{"compound": "Pt-Co-Al compound PtCoAl4", "space_group": "I422, No. 97", "method": "MACE-MPA-0 (machine-learned potential)", "lowest zone-center optical phonon frequency (negative if imaginary) [1/cm]": 127.2}
{"compound": "ZnTiO3", "space_group": "C2/m", "method": "MACE-MPA-0+D3(BJ) (machine-learned potential)", "lowest zone-center optical phonon frequency (negative if imaginary) [1/cm]": 41.06}
{"compound": "sulvanite-type Cu3TaSe4", "space_group": "P-43m", "system": "+2.4% uniaxial strain along [111], other dimensions held", "method": "r2SCAN+D3(BJ)", "lowest zone-center optical phonon frequency (negative if imaginary) [1/cm]": 74.44, "⟨ε∞⟩": 6.649, "isotropically averaged refractive index n(λ → ∞)": 2.579, "extraordinary minus ordinary refractive index": 0.019}
{"compound": "GaAlO3", "space_group": "R3c", "system": "-2% uniaxial strain along [0001]", "method": "SevenNet-l3i5 (machine-learned potential)", "lowest zone-center optical phonon frequency (negative if imaginary) [1/cm]": 176.1}
{"compound": "SnSiO3", "space_group": "R32, No. 155", "method": "SevenNet-0 (machine-learned potential)", "lowest zone-center optical phonon frequency (negative if imaginary) [1/cm]": -98.46}
{"compound": "GeSe2", "space_group": "I-42d, No. 122", "system": "+4.5% uniaxial strain along [001], other dimensions held", "method": "PET-OMat-S (machine-learned potential)", "lowest zone-center optical phonon frequency (negative if imaginary) [1/cm]": 45.33}
{"compound": "PbSi2C3", "space_group": "Imm2, No. 44", "system": "+0.8% uniaxial strain along [010]", "method": "PET-MAD-S 1.6+D3(BJ) (machine-learned potential)", "lowest zone-center optical phonon frequency (negative if imaginary) [1/cm]": 154.7}
{"compound": "AlB5N3As3", "space_group": "Cm, No. 8", "method": "PET-OMAD-S (machine-learned potential)", "lowest zone-center optical phonon frequency (negative if imaginary) [1/cm]": 176.8}
{"compound": "HfSeTe", "space_group": "P2/m, No. 10", "system": "-2.4% uniaxial strain along [100]", "method": "MACE-MPA-0+D3(BJ) (machine-learned potential)", "lowest zone-center optical phonon frequency (negative if imaginary) [1/cm]": 53.49}
{"compound": "yttrium scandium indium nitride (YSc2InN4)", "space_group": "I4/mmm, No. 139", "system": "+2.25% uniaxial strain along [100], other dimensions held", "method": "DFT-PBEsol", "lowest zone-center optical phonon frequency (negative if imaginary) [1/cm]": 32.08}
{"compound": "Zn8S5Se3", "space_group": "P3m1, No. 156", "method": "PET-MAD-S 1.6 (machine-learned potential)", "lowest zone-center optical phonon frequency (negative if imaginary) [1/cm]": 28.90}
{"compound": "Rb5Cl4I", "space_group": "P4/mmm, No. 123", "method": "PET-MAD-S 1.6 (machine-learned potential)", "lowest zone-center optical phonon frequency (negative if imaginary) [1/cm]": -41.51}
{"compound": "lead hafnium titanium oxide (Pb2HfTiO6)", "space_group": "Pmm2, No. 25", "method": "r2SCAN+rVV10", "lowest zone-center optical phonon frequency (negative if imaginary) [1/cm]": -34.14}
{"compound": "ZnCd5Se5Te", "space_group": "Cm, No. 8", "method": "PET-MAD-S 1.6 (machine-learned potential)", "lowest zone-center optical phonon frequency (negative if imaginary) [1/cm]": 31.92}
{"compound": "GePdO2", "space_group": "P4/mmm, No. 123", "method": "MACE-MPA-0 (machine-learned potential)", "lowest zone-center optical phonon frequency (negative if imaginary) [1/cm]": -364.3}
{"compound": "HgCdSTe", "space_group": "P3m1, No. 156", "system": "+0.75% uniaxial strain along [11-20]", "method": "Stillinger-Weber (force field)", "lowest zone-center optical phonon frequency (negative if imaginary) [1/cm]": 59.91}
{"compound": "Se", "space_group": "P3121, No. 152", "system": "-2.4% biaxial strain in the (0001) plane", "method": "revPBE+D3(BJ)", "lowest zone-center optical phonon frequency (negative if imaginary) [1/cm]": 138.1}
{"compound": "Mo2Se3Te", "space_group": "P3m1, No. 156", "system": "+0.5% biaxial strain in the (0001) plane", "method": "PBE+D3(BJ)", "lowest zone-center optical phonon frequency (negative if imaginary) [1/cm]": 30.47}
{"compound": "niobium platinum silicide (Nb5Pt3Si8)", "space_group": "Pm, No. 6", "method": "PET-OMAD-S (machine-learned potential)", "lowest zone-center optical phonon frequency (negative if imaginary) [1/cm]": 56.62}
{"compound": "Sc2MnBiO6", "space_group": "R3", "method": "SevenNet-0 (machine-learned potential)", "lowest zone-center optical phonon frequency (negative if imaginary) [1/cm]": -113.8}
{"compound": "GeBiScTe4", "system": "two-dimensional (2D) nanosheet", "method": "DFT-PBEsol", "lowest zone-center optical phonon frequency (negative if imaginary) [1/cm]": 34.72}
{"compound": "titanium bismuth iron oxide (TiBi2FeO6)", "space_group": "C2/m, No. 12", "method": "PET-OMat-S (machine-learned potential)", "lowest zone-center optical phonon frequency (negative if imaginary) [1/cm]": -239.7}
{"compound": "HfCo2", "space_group": "Fd-3m", "system": "at 6 GPa", "method": "DFT-r2SCAN", "lowest zone-center optical phonon frequency (negative if imaginary) [1/cm]": 121.5}
{"compound": "Si2GeSn", "space_group": "Pm", "system": "+1.5% biaxial strain in the (010) plane", "method": "GFN1-xTB (tight binding)", "lowest zone-center optical phonon frequency (negative if imaginary) [1/cm]": 36.29}
{"compound": "cadmium zinc oxide (CdZn3O4)", "space_group": "Amm2, No. 38", "method": "DFT-PBE", "lowest zone-center optical phonon frequency (negative if imaginary) [1/cm]": 59.67}
{"compound": "2H-SiC", "space_group": "P63mc, No. 186", "method": "PET-MAD-S 1.6 (machine-learned potential)", "lowest zone-center optical phonon frequency (negative if imaginary) [1/cm]": 261.6}
{"compound": "tantalum tungsten sulfide (TaWS4)", "system": "two-dimensional (2D) nanosheet, +2.4% biaxial strain in its plane", "method": "DFT-PBE", "lowest zone-center optical phonon frequency (negative if imaginary) [1/cm]": 109.1}
{"compound": "lithium arsenide (Li3As)", "space_group": "I4/mmm, No. 139", "system": "on the lattice of Li3Sb", "method": "revPBE+D3(BJ)", "lowest zone-center optical phonon frequency (negative if imaginary) [1/cm]": 168.1}
{"compound": "strontium platinum antimonide (SrPtSb)", "space_group": "P-6m2, No. 187", "system": "+0.75% biaxial strain in the (0001) plane", "method": "DFT-PBE", "lowest zone-center optical phonon frequency (negative if imaginary) [1/cm]": 69.37}
{"compound": "w-AlN", "method": "DFT-PBE", "lowest zone-center optical phonon frequency (negative if imaginary) [1/cm]": 236.5, "⟨ε∞⟩": 4.550, "experiment": "electronic permittivity 4.6"}
{"compound": "Zn2SSe", "space_group": "P3m1", "system": "-1.5% biaxial strain in the (0001) plane", "method": "DFT-PBE", "lowest zone-center optical phonon frequency (negative if imaginary) [1/cm]": 55.95, "⟨ε∞⟩": 6.487}
{"compound": "cesium iodide (CsI)", "space_group": "Fm-3m, No. 225", "system": "+3% biaxial strain in the (001) plane, other dimensions held", "method": "PBE+D3(BJ)+SOC", "lowest zone-center optical phonon frequency (negative if imaginary) [1/cm]": 52.15}